First-principles data

When the Zr-Cu pair (Zr$_{Si}$–Cu$_{i}$) in α-quartz SiO$_2$ (charge +2, spin 1/2, about C1 symmetry, nucleus: Zr with 4 O at 1.88 to 2.06 Å, part of the defect, 3.0 Å from the atom with the most spin) is calculated with PBEsol on HSE06 geometries, the Voronoi spin population of the atom is -0.003 electrons.

We ran rev-vdW-DF2 on the TS geometry for migration of atomic fluorine into Cu(100) (the most weakly bound atom of an adsorbed layer of 5.1 F atoms/nm² (3 per cell), with the others left on the surface, between its most stable site on the surface and that 2.15 to 4.3 Å deep) (remark: the saddle leads to a state with another adatom moved) and found that its maximal host-lattice displacement u$_{max}$ produced jointly by all F atoms in the cell is 1.22 Å and its lattice distortion energy of the host per cell, induced by all F atoms together is 2.47 eV.

We ran r2SCAN on an additional zinc atom in the amorphous MoN matrix (initial guess: largest voids, structure relaxed, mean across sites) (remark: this method missed its lab check; a learned potential made the glass; some hops end in hardly any well; other atoms move most in some hops; single hops understate the barrier to diffusion) and found that its migration barrier of the lowest-energy single hop, relative to its starting site is 1.02 eV and its saddle-point energy of the lowest-barrier hop relative to bulk Zn is 1.89 eV.

We ran rev-vdW-DF2 on an ordered monolayer of the sulfonic acid C10H5F17O3S (R-SO3H → RSO3* + H*, R = 1H,1H,2H,2H-perfluorodecyl, H* on a surface anion) on clean wurtzite ZnO(10$\bar{1}$0) (coverage 2.98 molecules nm⁻², 1 per surface cell) (remark: this kind of calculation missed its lab check; such changes were mostly too negative) and found that its change in work function after coating, taken as the vacuum-level step with band bending neglected is 0.70 eV.

When an O atom (bonded to 1 In, 2 Ga and 1 Zn; 3.22 Å from the defect) at an O vacancy holding two H (charge 0; as two H on metals; the missing O was bonded to 2 Ga and 1 Zn; nearest metals Ga at 1.7 Å, Zn at 2.6 Å, Ga at 2.6 Å, Ga at 3.1 Å and Ga at 3.1 Å) in non-crystalline In–Ga–Zn oxide with [In]:[Ga]:[Zn] = 1:2:1 is calculated with LAK on r2SCAN geometries (remark: such values missed their lab check; a learned potential made the glass; includes a lasting rearrangement of the glass; the sign means little, as η is near 1), the nuclear quadrupole coupling constant C_Q of ¹⁷O is -0.87 MHz.

We ran r2SCAN+rVV10 with HSE06 band edges + a hydrogenic model with r2SCAN's band mass on substitutional Hf on the Bi site in rhombohedral Bi$_2$Se$_3$ [R$\bar{3}$m] (best-case growth conditions for incorporation, μ_Hf = -3.17 eV and μ_Bi = 0 eV with the elemental standard states as zero) (remark: not checked against measurements) and found that its charge-state 0 formation energy (E$_F$ at the VB maximum) is 0.52 eV.

When an MFM capacitor at 0 V (ferroelectric: Pca21 Hf$_{0.5}$Zr$_{0.5}$O$_2$ (001), both electrodes: Si-terminated CoSi$_2$ (001)) (8 cation planes thick, ordered alloy, fluorite-type CoSi2 strained to fit the film, abrupt single-domain model, polarization counted from cubic fluorite, with 1 O added for each outermost cation at its top interface, polarized away from the top interface) is calculated with PBEsol with a finer k-mesh on r2SCAN+rVV10 geometries (remark: not checked against measurements; the electrode is strained by up to 5.1%; includes any change in the interface's reconstruction), the energy relative to the stoichiometric interface (O$_2$ reference at 0 K, uncorrected) is -4.17 eV per O added.

When a free-standing wire, 0.46 nm across and running along [2$\bar{1}$$\bar{1}$0], of trigonal Ni$_2$Al$_3$ [P$\bar{3}$m1] (Al$_3$Ni$_2$ per period, 5 atoms in total) is calculated with r2SCAN, the DOS at E$_F$ is 0.375 states/(eV atom).

When C in an interstitial position in orthorhombic MoN [Pnma] (energetically preferred kick-out site, C on the N site with the N atom pushed off-lattice, C coordinated by 6 Mo) is calculated with r2SCAN, the minimum C-Mo distance is 2.13 Å and the distance from C to the nearest ideal N lattice site (vacant) is 0.07 Å.

When the gas-phase silylation ScCp2Cl + SiH4 → Sc(SiH3)CpCl + CpH is calculated with ωB97M-V//ωB97X-D3(BJ) (remark: not checked against measurements; the saddle lies below the separated products), the activation enthalpy at 298 K relative to the separated reactants on the singlet surface is 145.0 kJ mol⁻¹.

When the aqueous Si-Si cleavage reaction between HF and the SiH(SiH$_3$)$_2$-SiH$_3$ cluster model of silicon (6 additional explicit water molecules, 1 M etchant, associative pathway, not the lowest path found) is calculated with PBE0-D3(BJ)/SMD//B3LYP-D4 (remark: this method missed its lab check), the ΔG‡ at 25 °C (maximum rise in G from the reactants or any prior minimum) is 131.5 kJ mol⁻¹.

We ran r2SCAN with HSE06 band edges on C on Al's site in Al8SbAs7 [F-43m] (an ordered alloy, on the 16e site with 3 As + 1 Sb neighbours at a mean 2.49 Å) (remark: a charge may not be stable; this method missed its lab check) and found that its minimum stable charge q$_{min}$ is -1 e.

We ran RPBE at r2SCAN's lattice on the P-O pair (P$_{Si}$–O$_{i}$) in 4H-SiC [P6$_3$mc] (4H, q = -1, Cs symmetry) and found that its P–O bond length at the defect is 1.792 Å.

When SiHI2 adsorbed on Si-terminated NiSi2(111) precovered with 1.7 PF3 per nm² (1.15 nm² cell) is calculated with RPBE//rev-vdW-DF2 (remark: the same calculation in rev-vdW-DF2 missed its lab check on clean surfaces; an adsorbed state may be short-lived), the formation energy relative to HI(g), SiH$_4$(g) and H$_2$(g) is -1.64 eV and the adsorption energy difference from the bare surface (positive if weaker) is -0.10 eV.

When Sc single atom + V_S(top) in free-standing 1T-HfS$_2$ monolayer is calculated with RPBE on r2SCAN+rVV10 geometries (remark: not checked against measurements; may not be converged), the penetration barrier from above, relative to the landing site is 2.21 eV and the crossing barrier from the lower face to the upper face, with the landed adatom as initial state is 2.30 eV.

When the etch step HBr(g) → Br (on 1 W) + H (on 1 O) (HBr splitting its H-Br bond, starting over W and O) on bare monoclinic WO3(001) (1.08 nm² cell) is calculated with RPBE//r2SCAN+rVV10 (remark: not checked against measurements), the reactant adsorption energy before reaction (negative means binding) is 0.15 eV and the product energy with respect to the separated reactants is 0.23 eV.